Within SCAN, silicon diphosphate (P6_3/m) (initialized in the P63/m phase) (remark: doubtful: it includes the strain energy of another functional's geometry) is found to have an E_f of -2.60 eV atom⁻¹. zirconium orthogermanate (P2/c) was studied in PBE, where its E_f equals -2.43 eV atom⁻¹. ZrVSi2 (P2_1/m) was studied in PET-MAD-S 1.6 (machine-learned potential), where its E_f equals -0.62 eV atom⁻¹. YLuO3 (P3m1) was studied in AM05, where its E_f equals -3.55 eV atom⁻¹. Within AM05, Ag2HgSn (F-43m) is found to have an E_f of 0.10 eV atom⁻¹. Within MACE-MPA-0 (machine-learned potential), PbSnNb2O6 (P4/mmm) is found to have an E_f of -2.02 eV atom⁻¹. Ni3O4 (Fd-3m) was studied in PBE, where its E_f equals -0.81 eV atom⁻¹. Within RPBE, WCr7N8 (P3m1) (remark: doubtful: it includes the strain energy of another functional's geometry) is found to have an E_f of -0.24 eV atom⁻¹. Within MACE-MPA-0+D3(BJ) (machine-learned potential), GdGa2AlO6 (Cm) is found to have an E_f of -2.69 eV atom⁻¹. Within PBEsol, AuCuSnBi (P3m1) is found to have an E_f of -0.06 eV atom⁻¹. GaInO3 (R-3c) was studied in PBE, where its E_f equals -1.56 eV atom⁻¹. Mo6SbS8 (R-3) was studied in PW91 (remark: doubtful: it includes the strain energy of another functional's geometry), where its E_f equals -0.63 eV atom⁻¹.